DFT results

Ba₆IrPt₂ (space group R3̄, No. 148) | r²SCAN+SOC | density of states within about 0.4 eV of the Fermi level: 0.641 states/eV per atom
ordered InTe₀.₃₇₅Se₀.₂₅S₀.₃₇₅ (space group Cm, No. 8), neutral missing tellurium atom (VTe) (site 1 of 3), 48-atom cell | HSE12s | density of states within about 0.4 eV of the Fermi level: 0.257 states/eV per atom
HfV₈MoW₂ (space group P3m1, No. 156) | TM | density of states within about 0.4 eV of the Fermi level: 0.735 states/eV per atom
Ta2MoAlN2 (space group P4/nmm), neutral Ta vacancy (site 2 of 2), 48-atom cell | MS-PBEl | density of states within about 0.4 eV of the Fermi level: 0.245 states/eV per atom
fcc Pd, rhenium at a substitutional site (RePd), 1 in 27 | LDA | density of states within about 0.4 eV of the Fermi level: 1.543 states/eV per atom
Y3Ag3Si2Ge (space group P31m), Sb substituting for Si, 1 in 6 | rSCAN | density of states within about 0.4 eV of the Fermi level: 0.199 states/eV per atom
Cr₄Al₃ (space group I4/mmm, No. 139) | SCAN+rVV10 (remark: doubtful) | density of states within about 0.4 eV of the Fermi level: 0.329 states/eV per atom | spin polarisation near the Fermi level: 35.38 % | largest spin moment on one atom: 2.009 μB
Ca₂MgCu₃As₄ (space group P4̄m2, No. 115), nickel dopant on a copper site (NiCu) (4-fold site), 1 in 12 | HSE06 | density of states within about 0.4 eV of the Fermi level: 0.137 states/eV per atom